[TASK on r²SCAN geometries] Si_N-doped cubic BN (F-43m) at 3.12% N-site occupancy (2.7×10^21 cm^-3), ordered doping, neutral 3m-symmetry centers, lattice parameters constrained to undoped r2SCAN values, excluding spin-orbit coupling (remark: not checked against measurements; another form is close in energy, and other methods may prefer it): computed mean energy of the 2nd-lowest spin-majority impurity band within the band gap above the VB edge = 1.91 eV, computed lower edge of the second-lowest majority-spin in-gap impurity band relative to the valence band maximum = 1.73 eV, computed upper edge of the second-lowest majority-spin in-gap impurity band relative to the VBM = 2.15 eV, filling of the second-lowest spin-majority impurity band within the gap = 100 %, share on Si of the second-lowest majority-spin impurity band in the gap = 26 %, proportion of the second-lowest in-gap impurity band localised on the neighbours of Si (majority spin) = 29 %
[LAK on r²SCAN geometries] MgZnO2 (Pmc2₁) with 12.5% Sb substitution for Zn (2.6×10²¹ cm⁻³), ordered alloy, neutral dopant supercell, cell not relaxed after doping (undoped r2SCAN lattice), m site, no spin-orbit (remark: not checked against measurements; the host is distorted throughout the cell; another form is close in energy, and other methods may prefer it): computed mean energy of the 2nd-lowest spin-majority impurity band within the band gap above the VB edge = 3.01 eV, computed lower edge of the second-lowest majority-spin in-gap impurity band relative to the valence band maximum = 2.76 eV, computed upper edge of the second-lowest majority-spin in-gap impurity band relative to the VBM = 3.16 eV, filling of the second-lowest spin-majority impurity band within the gap = 100 %, share on Sb of the second-lowest majority-spin impurity band in the gap = 50 %, proportion of the second-lowest in-gap impurity band localised on the neighbours of Sb (majority spin) = 31 %
[r2SCAN] O_P-doped InAlP2 (P-4m2) at 6.25% site fraction, 1.4×10²¹ O/cm³, long-range-ordered alloy, regularly spaced neutral dopants, constrained to the pristine r2SCAN cell, no SO coupling (remark: not checked against measurements): computed mean energy of the 2nd-lowest spin-majority impurity band within the band gap above the VB edge = 2.03 eV, computed lower edge of the second-lowest majority-spin in-gap impurity band relative to the valence band maximum = 1.90 eV, computed upper edge of the second-lowest majority-spin in-gap impurity band relative to the VBM = 2.25 eV, filling of the second-lowest spin-majority impurity band within the gap = 0.0 %, share on O of the second-lowest majority-spin impurity band in the gap = 3 %, proportion of the second-lowest in-gap impurity band localised on the neighbours of O (majority spin) = 50 %